Computed values

bare Cu(111) surface, surface Cu atom (bonded to 9 Cu, and to I of the adsorbate; level with the adsorbate-free surface's top heavy atom; one of 5 alike) beside intact adsorbed HfI4, at a coverage of 1.14/nm²; r2SCAN+rVV10; shortest Cu–Cu bond length: 2.49 angstrom; upper end of the Cu–Cu bond-length range: 2.53 angstrom; Cu(surface)-I(adsorbate) bond distance: 2.92 angstrom
the gas-phase dissociative electron attachment e⁻ + CHF=CF → C2F2⁻ + H, parent molecule: 1,2-difluorovinyl radical; r2SCAN-D4//ωB97X-D3(BJ) (remark: not checked against measurements); thermodynamic energy threshold E$_{thr}$ at 0 K: 2.14 eV
amorphous InGaZnO4 (cooled at 270 K/ps), In atom (neighbours O at 2.05, 2.16, 2.20, 2.21, 2.28 and 2.30 Å; nearest metal Zn at 2.73 Å; 4.7 Å from the defect) at an O vacancy (charge +1; the missing O was bonded to 1 In, 1 Ga and 2 Zn; nearest metals Ga at 1.7 Å, In at 2.4 Å, Zn at 2.4 Å, Zn at 2.9 Å and Zn at 3.4 Å); DFT-r2SCAN (remark: not checked against measurements; a learned potential made the glass; the structure isn't a minimum in HSE06; this method's Ga and In couplings were 30 to 70% too small in two measured radicals; the isotropic part lacks core polarization; this form is never the stable one in HSE06); isotropic part of the ¹¹⁵In hyperfine tensor: 34.4 MHz; ¹¹⁵In hyperfine interaction along the principal axis of weakest coupling: 32.7 MHz; ¹¹⁵In HFCC (intermediate-magnitude principal component): 32.8 MHz; ¹¹⁵In hyperfine coupling tensor principal component (largest in magnitude): 37.7 MHz
adsorbed Ti(CH$_2$) on the Al-terminated γ-TiAl(110) surface; rev-vdW-DF2; shortest bond from adsorbate Ti to surface Ti: 2.42 angstrom; d(Ti_ads–Al_surf), shortest: 2.68 angstrom; d(C_ads–Al_surf), shortest: 2.14 angstrom; intra-adsorbate Ti–C bond length: 2.04 angstrom; intra-adsorbate Ti–H bond length: 2.04 angstrom; length of the longest C-H bond within the adsorbed species: 1.14 angstrom
Si(NH$_2$)$_3$⁺ formation from gaseous SiCl(NH$_2$)$_3$⁺ by neutral loss of Cl; ωB97M-V//ωB97X-D3(BJ) (remark: not checked against measurements); dissociation energy D_0: 1.43 eV
o-Hf$_{0.5}$Zr$_{0.5}$O$_2$ (Pca2₁, polar) with 3.12% of O sites vacant and uncompensated, cell and ions relaxed to zero stress, single Hf$_{16}$Zr$_{16}$O$_{62}$ SQS cell; DFT-r2SCAN (remark: not checked against measurements); cell parameter a: 5.261 angstrom; b lattice parameter: 5.052 angstrom; c lattice parameter: 5.060 angstrom
an isolated pair of neutral F and Kr atoms, lowest electronic state found, head-on collision, by centre-of-mass energy; scalar-relativistic Hartree-Fock (remark: not checked against measurements); r$_{min}$ at 1000 eV: 0.4359 angstrom; r$_{min}$ at 3000 eV: 0.2843 angstrom
4H-SiC:Sb (P63mc, [Sb] = 1.3×10²¹ cm⁻³, 2.78% of C sites), uncharged dopants in a regular array, each on a hexagonal site next to 4 silicon atoms, r2SCAN lattice as before doping, 3m symmetry at the dopant, SOC ignored; DFT-r2SCAN (remark: not checked against measurements; another form is close in energy, and other methods may prefer it); Fermi energy measured from the bottom of the conduction band for rigid filling of the undoped host bands with as many electrons: 0.378 eV; Fermi-level DOS of the undoped crystal in the rigid-band approximation (RBA) at the same electron density n: 7.7e+21 per eV per cm³